Compound, System, Functional, Remark, "Al 2p3/2 BE (vs. E_vac of the adsorbate-free surface, one-point calibration to experiment) [eV]"
hydroxylated α-Al2O3(0001) termination with 15.3 μ-OH/nm², "surface Al atom (bonded to 5 O, and to F of the adsorbate; 1.3 Å below the adsorbate-free surface's top heavy atom; one of 2 alike) beside reacted SnF4 (split into F3HOSn (with OH from the slab, on O) and F (on Al)), θ = 0.73 nm⁻²", PBEsol ΔSCF on r2SCAN+rVV10 geometries, "its lab check passed, but had no case like this; its calibration, in a metal, may not carry over; other products may be lower", 77.70